Simulation summary

tetragonal Ti8MoWRh6 in I4/mmm; vdW-DF3-opt1; average volume per atom 14.8 Å^3/atom
monoclinic C4HN5 in P2_1/c; evGW0@r2SCAN; calculated electronic band gap 7.20 eV
orthorhombic Ti3FeO6 in Cmc2_1; HSE06 hybrid DFT (remark: doubtful); net magnetization 0.20 μ_B/atom
rhombohedral ReNbS4 in R3m, using the ReVS4 cell parameters; rev-vdW-DF2; density of electronic states g(E) within roughly 0.2 eV on either side of the Fermi level 0.682 states/eV per atom; spin polarisation of the electronic states near the Fermi level 9.21 %; maximum atom-resolved spin moment 0.141 Bohr magnetons